First-principles data

Within r2SCAN, LaSnF5 [C2/c] is found to have a closest Sn–F contact distance of 2.10 angstrom and a closest La–F contact distance of 2.31 angstrom. Within r2SCAN+U, BaYbCo4O7 [Pna21] is found to have a closest Co–O contact distance of 1.85 angstrom, a closest Yb–O contact distance of 2.18 angstrom and a closest Ba–O contact distance of 2.78 angstrom. NaGaBr2 [P4/mmm] was studied in r2SCAN+rVV10, where its closest Ga–Br contact distance equals 3.03 angstrom and its closest Na–Br contact distance equals 3.03 angstrom. Within r2SCAN, Li13Sn5 [P-3m1] is found to have a closest Li–Sn contact distance of 2.76 angstrom and a shortest Li–Li distance of 2.79 angstrom. Y2Ni2Ge3 [Cmcm] was studied in r2SCAN, where its closest Ni–Ge contact distance equals 2.44 angstrom, its closest Y–Ni contact distance equals 2.84 angstrom and its closest Y–Ge contact distance equals 2.92 angstrom. Zn2V3O8 [P63mc] was studied in r2SCAN+U, where its closest V–O contact distance equals 1.87 angstrom and its closest Zn–O contact distance equals 1.94 angstrom. CoMnAlO4 [P4122] was studied in r2SCAN+U, where its closest Al–O contact distance equals 1.91 angstrom, its closest Co–O contact distance equals 1.94 angstrom and its closest Mn–O contact distance equals 2.00 angstrom. TlCeMnS3 [Pnma] was studied in r2SCAN, where its closest Mn–S contact distance equals 2.36 angstrom, its closest Ce–S contact distance equals 2.88 angstrom and its closest Tl–S contact distance equals 3.10 angstrom.